DFT results

formula, method, remark, reaction threshold energy from thermochemistry at 0 K [eV]
the gas-phase ion-pair formation e⁻ + CoBr2 → CoBr⁺ + Br⁻ + e⁻, ωB97M-V//ωB97X-D3(BJ), not checked against measurements, 8.86
gas-phase ion-pair formation e⁻ + Ti(CF3)(OMe)3 → Ti(CF3)(OMe)2⁺ (rearranged) + OCH3⁻ + e⁻, B2GP-PLYP-D3(BJ)//ωB97X-D3(BJ), not checked against measurements, 8.61
gas-phase dissociative ionization e⁻ + Ti(MeCp)Br3 → TiBr3 + MeCp⁺ + 2 e⁻, PBE0-D3(BJ)//ωB97X-D3(BJ), not checked against measurements; a ground state's spin is unsure, 11.07
electron-impact cracking of SiHBr2I gas to SiHBr2⁺ + I + 2e⁻, CCSD(T)//ωB97X-D3(BJ), not checked against measurements, 10.64
gas-phase dissociative electron attachment e⁻ + SiMe3(NEtMe) → SiMe3 + NEtMe⁻, ωB97M-V//ωB97X-D3(BJ), not checked against measurements, 3.54
"dissociative (e,2e) ionization of gas-phase Fe(CO) to CO⁺ and neutral Fe", PBE0-D3(BJ)//ωB97X-D3(BJ), not checked against measurements; a ground state's spin is unsure; the neutral has a lower form, 14.53
dissociative electron capture by HfCl(OH)2 in the gas phase giving HfCl(OH) + OH⁻, CCSD(T)//ωB97X-D3(BJ), not checked against measurements; the spin-orbit correction may lower a closed shell slightly too much, 3.68
dissociative electron attachment to gas-phase Hf(NH2)4 producing Hf(NH2)3⁻ and NH2, B2GP-PLYP-D3(BJ)//ωB97X-D3(BJ), not checked against measurements, 4.28